Calculated properties

GGA-PBEsol run on K2CdHgCl6 (space group P4/mmm, tetragonal) finished: frequency of the lowest Γ-point optical mode (negative values denote imaginary frequencies) = -43.55 1/cm
GGA-PBE run on AuCu3-type YIn3 finished: frequency of the lowest Γ-point optical mode (negative values denote imaginary frequencies) = 89.27 1/cm
PET-OMat-S (machine-learned potential) run on Fe3In (space group Pm-3m) finished: frequency of the lowest Γ-point optical mode (negative values denote imaginary frequencies) = 116.7 1/cm
DFT-LDA run on NbTaC2 (space group P4/mmm, tetragonal) finished: frequency of the lowest Γ-point optical mode (negative values denote imaginary frequencies) = 181.6 1/cm
PW91 run on tin(II) bromide, atomically thin sheet finished: frequency of the lowest Γ-point optical mode (negative values denote imaginary frequencies) = 47.68 1/cm
vdW-DF-cx run on CdCl2-type cobalt chloride, +0.8% uniaxial strain along [11-20] finished: frequency of the lowest Γ-point optical mode (negative values denote imaginary frequencies) = 161.3 1/cm
GGA-PBEsol run on CdIn2Se4 (space group P-42m), +2.25% shear strain between [110] and [001] finished: frequency of the lowest Γ-point optical mode (negative values denote imaginary frequencies) = 50.60 1/cm
GGA-PBEsol run on rh-indium oxide, +1.5% shear strain between [1-100] and [0001] finished: frequency of the lowest Γ-point optical mode (negative values denote imaginary frequencies) = 121.5 1/cm
r2SCAN meta-GGA run on CTa2 (space group P-3m1, trigonal), on the lattice of CV2 finished: frequency of the lowest Γ-point optical mode (negative values denote imaginary frequencies) = 175.5 1/cm
PET-MAD-S 1.6 (machine-learned potential) run on Hg5Se2Te3 (space group R-3m) finished: frequency of the lowest Γ-point optical mode (negative values denote imaginary frequencies) = -57.48 1/cm
PET-OMat-S (machine-learned potential) run on MnCoNi6 (space group P4/mmm) finished: frequency of the lowest Γ-point optical mode (negative values denote imaginary frequencies) = 151.7 1/cm
GGA-PBE run on TiSnS4, atomically thin sheet, +3% biaxial strain in its plane finished: frequency of the lowest Γ-point optical mode (negative values denote imaginary frequencies) = -135.7 1/cm